DFT (PBEsol) run on cadmium thiogallate (CdGa2S4), at 6 GPa finished: C13 = 62.82 GPa, C33 = 87.79 GPa, C44 = 42.05 GPa, Poisson's ratio (Voigt–Reuss–Hill average) = 0.331, longitudinal wave speed cL in a polycrystal = 4.744 km s⁻¹, vt (polycrystal) = 2.385 km s⁻¹
DFT (PBEsol) run on As1 W1 (I4_1md) finished: C13 = 171.5 GPa, C33 = 270.1 GPa, C44 = 80.48 GPa, Poisson's ratio (Voigt–Reuss–Hill average) = 0.326, longitudinal wave speed cL in a polycrystal = 5.026 km s⁻¹, vt (polycrystal) = 2.552 km s⁻¹
DFT (PBEsol) run on Nb2 Ti1 (P-3m1), on the lattice of TiW2 finished: C13 = 178.8 GPa, C33 = 300.9 GPa, C44 = 54.84 GPa, ħω_p (directional average) = 5.502 eV, unscreened plasma energy in the basal plane = 5.023 eV, bare c-axis plasma frequency ωp,c = 6.354 eV
DFT (PBEsol) run on C2 Hf1 Ti1 (P4/mmm) finished: C13 = 106.6 GPa, C33 = 545.3 GPa, C44 = 169.5 GPa, ħω_p (directional average) = 3.499 eV, unscreened plasma energy in the basal plane = 3.477 eV, bare c-axis plasma frequency ωp,c = 3.541 eV